At the r2SCAN+rVV10 level, LaSbS3 in Pnma shows a calculated density of 4.70 g/cm³, an energy relative to competing phases of 51 meV/atom and a cohesive energy per atom of 4.61 eV/atom.

At the r2SCAN+rVV10 level, AgPdY in Pnma shows a calculated density of 8.29 g/cm³, an energy relative to competing phases of -3 meV/atom, a cohesive energy per atom of 4.62 eV/atom and a density of states at the Fermi energy of 0.49 per eV per atom.

At the r2SCAN level, NiYGe in Pnma shows a calculated density of 6.91 g/cm³, an energy relative to competing phases of -35 meV/atom, a cohesive energy per atom of 5.05 eV/atom and a density of states at the Fermi energy of 0.54 per eV per atom.

According to r2SCAN+U, SnNiF4 in P-1 has a calculated density of 5.24 g/cm³ and an energy relative to competing phases of 22 meV/atom.

According to r2SCAN, BaPtB2O6 in R-3 has a calculated density of 5.97 g/cm³, an energy relative to competing phases of 26 meV/atom and a cohesive energy per atom of 5.91 eV/atom.

At the r2SCAN+rVV10 level, Cu5Ge3 in P63/mcm shows a calculated density of 8.03 g/cm³, an energy relative to competing phases of 212 meV/atom, a cohesive energy per atom of 3.89 eV/atom and a density of states at the Fermi energy of 0.37 per eV per atom.

At the r2SCAN+D4 level, Li2SiSe3 in Cmc21 shows a calculated density of 3.40 g/cm³ and an energy relative to competing phases of 6 meV/atom.

At the PBEsol level, VMgB4 in P6/mmm shows a calculated density of 3.83 g/cm³, an energy relative to competing phases of 21 meV/atom and a density of states at the Fermi energy of 0.47 per eV per atom.

At the r2SCAN level, Cs2Te3 in Cmc21 shows a calculated density of 4.58 g/cm³, an energy relative to competing phases of -25 meV/atom and a cohesive energy per atom of 2.56 eV/atom.

According to r2SCAN, V5Se4 in I4/m (NSP calculation) has a calculated density of 6.61 g/cm³, a cohesive energy per atom of 4.45 eV/atom and a density of states at the Fermi energy of 0.726 per eV per atom.

At the r2SCAN+rVV10 level, titanium arsenide (TiAs) in P63/mmc shows a calculated density of 5.95 g/cm³, an energy relative to competing phases of -148 meV/atom, a cohesive energy per atom of 5.07 eV/atom and a density of states at the Fermi energy of 0.46 per eV per atom.

At the r2SCAN+rVV10 level, HgSbAs in R3m shows a calculated density of 7.66 g/cm³, an energy relative to competing phases of 75 meV/atom, a cohesive energy per atom of 2.13 eV/atom and a density of states at the Fermi energy of 0.176 per eV per atom.